Simulation summary

Co4GeSi3 (R3), neutral Co-on-Ge antisite, 32-atom cell, from the pure elements by MACE-MPA-0 (machine-learned potential) -> formation energy 0.7 eV
InAl₂P₃ (P3m1, #156), V(P) (q = 0) (next to 3 Al and 1 In), 24-atom cell, from the pure elements by SevenNet-0 (machine-learned potential) -> formation energy 3.0 eV
type-VIII clathrate Si, V(Si) (q = 0) (site 4 of 4), 46-atom cell, from the pure elements by spline MEAM (force field) -> formation energy 2.5 eV
TaWTe₄ (P-6m2, #187), Wᵢ (q = 0), 24-atom cell, from the pure elements by rev-vdW-DF2 -> formation energy 2.5 eV
ScGaAl₂P₄ (P4/mmm, #123), Ga(Sc) (q = 0), under +3% of biaxial strain in the (001) plane, 32-atom cell, from the pure elements by PBE (remark: doubtful: it includes the strain energy of another functional's geometry) -> formation energy 3.0 eV
β′-AuZn, V(Zn) (q = 0), 32-atom cell, Zn-rich by PET-OMAD-S (machine-learned potential) -> formation energy 0.8 eV
As₂Se₃, V(As) (q = 0) (6-fold site) in a sheet, 30-atom cell, Se-rich by PW91 (remark: doubtful: it includes the strain energy of another functional's geometry) -> formation energy 1.9 eV
Ba₃HfTi₂O₉ (Pmm2, #25), V(O) (q = 0) (site 3 of 6), 30-atom cell, from the pure elements by r2SCAN (remark: doubtful: it includes the strain energy of another functional's geometry) -> formation energy 6.0 eV
Ag₃Na₅O₄ (I4/mmm, #139), V(Na) (q = 0) (10-fold site), 24-atom cell, from the pure elements by PBE+D3 (remark: doubtful: it includes the strain energy of another functional's geometry) -> formation energy 2.3 eV
GaP, Gaᵢ (q = 0), 32-atom cell, Ga-rich by PBEsol -> formation energy 3.7 eV
Zn2SnGeO6 (R3), neutral Ge-on-Zn antisite (site 1 of 2), 40-atom cell, from the pure elements by PET-OMat-S+D3(BJ) (machine-learned potential) -> formation energy 1.8 eV
TiSnS₄ (P-3m1, #164), V(S) (q = 0) (next to 3 Ti), under -1.2% of biaxial strain in the (0001) plane, 24-atom cell, from the pure elements by LDA (remark: doubtful: it includes the strain energy of another functional's geometry) -> formation energy 2.7 eV